Task: estimate the r2SCAN with HSE06 band edges result for a Ni dopant on an Al site in Ca<sub>3</sub>Al<sub>2</sub>P<sub>4</sub> (No. 15).
Answer: (2−/3−) defect level above the top of the valence band 1.85 eV and (2−/3−) defect level below the bottom of the conduction band 0.08 eV